{"formula": "NiAs-type scandium monotelluride", "case": "(11-20) surface plane, 10.1-Å-thick slab", "xc": "HSE06", "work function φ [eV]": 3.3}
{"formula": "UCdO4", "sg": "R-3m", "case": "Tl substituting for Cd, 1 in 4", "xc": "r2SCAN", "net μ_spin per cell [μ_B]": 1, "largest local magnetic moment (spin contribution) [μ_B]": 0.365}
{"formula": "HfTiGa4Al6", "sg": "I-42m", "xc": "r2SCAN", "DOS within ~0.4 eV of EF [states/eV per atom]": 0.382}
{"formula": "rutile iridium oxide", "case": "(100) surface plane, 9.0-Å-thick slab", "xc": "PBEsol", "surface energy γ [J/m2]": 2.3}